Computed values

Compound  Symmetry  System  Theory  Result
Ga2NiCo4Ir  R-3m  -  SevenNet-l3i5 (machine-learned potential)  lowest optical-branch frequency at the BZ center (negative for an imaginary mode) 77.76 cm⁻¹
AuRh6Cr  P4/mmm  -  SevenNet-l3i5 (machine-learned potential)  lowest optical-branch frequency at the BZ center (negative for an imaginary mode) 79.71 cm⁻¹
wurtzite ZnS  -  biaxially strained by +3% in the (11-20) plane  CHGNet 0.3.0 (machine-learned potential)  lowest optical-branch frequency at the BZ center (negative for an imaginary mode) 74.14 cm⁻¹
NdSCl  P4/nmm  -  SevenNet-0 (machine-learned potential)  lowest optical-branch frequency at the BZ center (negative for an imaginary mode) 52.42 cm⁻¹
C5H8F4N2O  C2/c  under 0.5 GPa pressure  rVV10  lowest optical-branch frequency at the BZ center (negative for an imaginary mode) 46.39 cm⁻¹
Pd5NiSi3  I-4m2  -  PBEsol  lowest optical-branch frequency at the BZ center (negative for an imaginary mode) 80.99 cm⁻¹
Cu2Ni4Fe  C2/m  -  EAM (force field)  lowest optical-branch frequency at the BZ center (negative for an imaginary mode) 100.1 cm⁻¹
SrPdBr6  R-3  -  SevenNet-l3i5 (machine-learned potential)  lowest optical-branch frequency at the BZ center (negative for an imaginary mode) 41.86 cm⁻¹
C10Cl8  P21/c  -  rVV10  lowest optical-branch frequency at the BZ center (negative for an imaginary mode) 18.14 cm⁻¹
orthorhombic SiSe2  -  biaxially strained by +3% in the (001) plane  MACE-MPA-0+D3(BJ) (machine-learned potential)  lowest optical-branch frequency at the BZ center (negative for an imaginary mode) 39.35 cm⁻¹
TaCsBr6  C2/m  -  PBEsol  lowest optical-branch frequency at the BZ center (negative for an imaginary mode) 24.25 cm⁻¹; average ε∞ 3.809; n_avg (long-wavelength limit, mean over directions) 1.952
WMo5Al2  P-4m2  -  PET-OMat-S (machine-learned potential)  lowest optical-branch frequency at the BZ center (negative for an imaginary mode) 130.4 cm⁻¹